Calculated properties

formula  case  functional  calculated direct gap E_g,dir [eV]  experimental value
NaCl-type strontium monoselenide  +1.5% uniaxial strain along [001]  MS2  3.197  unstrained SrSe (NaCl structure, Fm-3m): smallest direct gap 4.47 eV (2 K, at X)